Simulation summary

r2SCAN predicts that the Mössbauer hyperfine parameters of 193Ir in FeNi$_5$Ir$_2$ in Pbam has an isomer shift against Ir metal (Ir) of 0.68 mm/s.
r²SCAN+rVV10 predicts that Rb2Na2TeSe in P4mm has a volume of 33.5 Å³/atom.
r2SCAN gives MgMnIr$_2$ in P4/mmm a states at the Fermi level of 0.42 per eV per atom.
r2SCAN predicts that DyIrSi3 in I4mm has a formation energy of -0.83 eV/atom.